Calculated properties

## orthorhombic IrGe2 (space group Pnnm, orthorhombic)
r2SCAN results
D_calc: 10.90 g/cm3
mean nearest-neighbor separation: 2.493 Å
cell length a: 5.867 Å
unit-cell parameter b: 6.042 Å
cell length c: 2.901 Å
average distance from the Ir site to its 6 nearest neighbors: 2.500 Å

## tetragonal VGe2 (space group I4/mmm, tetragonal), +5.4% shear strain between [001] and [110]
PET-MAD-S 1.6 (machine-learned potential) results
remark: without LO-TO splitting
highest-frequency Γ mode without LO–TO splitting: 271 1/cm

## trigonal Sc2O2Se (space group P-3m1, trigonal), -3% uniaxial strain along [0001]
PBEsol results
cell volume per atom: 13.8 Å³ per atom

## SnGe (space group P3m1)
r2SCAN results
minimum optical phonon frequency ω_min at the Γ point (imaginary modes negative): 37.25 1/cm

## HfTiN2 (space group Pmmn)
r2SCAN+SOC results
remark: doubtful: it includes the strain energy of another functional's geometry
formation energy: -1.90 eV/atom

## In4NP3 (space group Pmm2)
GFN1-xTB (tight binding) results
remark: without LO-TO splitting
highest-frequency Γ mode without LO–TO splitting: 400 1/cm

## NbMo2Al9 (space group Fmmm)
r2SCAN results
cell length a: 5.370 Å
unit-cell parameter b: 8.404 Å
cell length c: 16.15 Å
D_calc: 4.809 g/cm3
mean nearest-neighbor separation: 2.664 Å

## tetragonal RuPdSrGe2 (space group I-4m2, tetragonal)
MACE-MPA-0 (machine-learned potential) results
cell volume per atom: 19.9 Å³ per atom

## tetragonal Zr2Si2TeSe (space group P4mm, tetragonal)
PET-OMAD-S (machine-learned potential) results
minimum optical phonon frequency ω_min at the Γ point (imaginary modes negative): 93.48 1/cm

## tetragonal NiCu2W (space group I4/mmm, tetragonal)
r2SCAN results
D_calc: 12.53 g/cm3
mean nearest-neighbor separation: 2.558 Å
cell length a: 3.753 Å
cell length c: 6.953 Å
average distance from the Cu site to its 12 nearest neighbors: 2.590 Å

## rhombohedral InZr2N (space group R-3m, rhombohedral)
r2SCAN results
average DOS within approximately ±0.2 eV of the Fermi level: 0.433 states/eV per atom
mean Fermi speed: 4.006 10⁵ m/s

## monoclinic CsClF2 (space group C2/m, monoclinic)
PET-MAD-S 1.6+D3(BJ) (machine-learned potential) results
B_0: 14 GPa

## trigonal RhCsSe2 (space group P-3m1, trigonal)
HSE06 results
remark: doubtful: it includes the strain energy of another functional's geometry
formation energy: -0.86 eV/atom

## rhombohedral VTaMo2C4 (space group R-3m, rhombohedral)
PBEsol results
average DOS within approximately ±0.2 eV of the Fermi level: 0.523 states/eV per atom
G_VRH: 197.2 GPa
isotropic Young's modulus in the Voigt–Reuss–Hill (VRH) scheme: 496.8 GPa
second-order elastic constant C11: 593.6 GPa
second-order elastic constant C12: 200.9 GPa
second-order elastic constant C13: 240.7 GPa

## monoclinic ZnCd3O4 (space group Pm, monoclinic)
PET-OMAD-S (machine-learned potential) results
remark: without LO-TO splitting
highest-frequency Γ mode without LO–TO splitting: 495 1/cm

## tetragonal Li2K2SeTe (space group P4mm, tetragonal)
r2SCAN results
static k value: 8.2